Calculated properties

Within RPBE//rev-vdW-DF2, surface-bound N(CH3)3 on the (111) facet of iridium (in-plane cell area 1.03 nm²) is found to have an average adsorption energy per adsorbate at a coverage of 1.0 nm⁻² (negative if bound) of -0.16 eV, an average adsorption energy per adsorbate at a coverage of 1.9 nm⁻² (negative if bound) of 0.11 eV, an average adsorption energy per adsorbate at a coverage of 2.9 nm⁻² (negative if bound) of 0.36 eV and an average adsorption energy per adsorbate at a coverage of 3.9 nm⁻² (negative if bound) of 0.75 eV.
Within r2SCAN+rVV10//rev-vdW-DF2, chd (1,3-cyclohexadiene) adsorbed on Ru(0001) (1.59 nm² cell, chd: 1,3-cyclohexadiene) (remark: not checked against measurements) is found to have an average adsorption energy per adsorbate at a coverage of 0.6 nm⁻² (negative if bound) of -2.92 eV, an average adsorption energy per adsorbate at a coverage of 1.3 nm⁻² (negative if bound) of -2.76 eV, an average adsorption energy per adsorbate at a coverage of 1.9 nm⁻² (negative if bound) of -2.65 eV, an average adsorption energy per adsorbate at a coverage of 2.5 nm⁻² (negative if bound) of -2.56 eV and an average adsorption energy per adsorbate at a coverage of 4.4 nm⁻² (negative if bound) of -1.29 eV.